Calculated properties

- Pb$_{2}$GeSiO$_{8}$ (space group Cmm2): MACE-MPA-0 (machine-learned potential) (remark: without LO-TO splitting) highest-frequency Γ mode without LO–TO splitting 697 cm^-1
- double perovskite La$_{2}$CoRuO$_{6}$: PBE+U theoretical band gap on the k-point mesh, which may exceed the true gap (0 if below 0.1 eV) 0.00 eV